We ran PBEsol on Cr on Ga's site in zinc-blende GaP (F-43m) (charge -1, 4 unpaired electrons) (remark: rough, as its electronic state depends on the k-points; sensitive to a small gap between the defect's levels) and found that its smallest eigenvalue of the on-site force-constant matrix of Cr is 9.9 eV/Å², its middle eigenvalue of the on-site force-constant matrix of Cr is 9.9 eV/Å² and its on-site spring constant k$_{max}$ of chromium in the direction of greatest stiffness is 12.0 eV/Å².